Calculations on the gas-phase dissociative ionization e⁻ + VMe2 → VMe⁺ + CH3 + 2 e⁻ with PBE0-D3(BJ)//ωB97X-D3(BJ) (remark: not checked against measurements; a structure keeps a stray imaginary mode) yield a thermochemical threshold E$_{th}$(0 K) of 9.18 eV.